| compound | space group | theory | calculated band gap [eV] |
|---|---|---|---|
| CuAg3P4Se4 | Pm | hybrid DFT (HSE06) | 0.0 |